Computed values

| Compound | Symmetry | Functional | Remark | Formation energy from the elements [eV atom⁻¹] |
|---|---|---|---|---|
| Fe3Mn8Nb | P3m1 | DFT (PBEsol) | doubtful | 0.02 |
| Co8Rh3 | C2/m | BEEF-vdW | doubtful: it includes the strain energy of another functional's geometry | 0.08 |
| RbCuSe | P63/mmc | r2SCAN meta-GGA | - | -0.79 |
| GaCaAsO | P63mc | DFT (PBEsol) | - | -1.64 |